* ScYLi₂S₄ [P2/m], in the Li₂YScSe₄ lattice: PBEsol theoretical band gap 1.85 eV